Computed values

compound & symmetry & method & remark & result \\
\hline
Sr2CdI6 & P-31m & rVV10 & - & theoretical band gap 1.97 eV \\
ordered Sc$_{0.5}$Ga$_{0.25}$Al$_{0.25}$N & P2/m, monoclinic & DFT-PBEsol & doubtful & total (electronic + ionic) dielectric constant 37.4 \\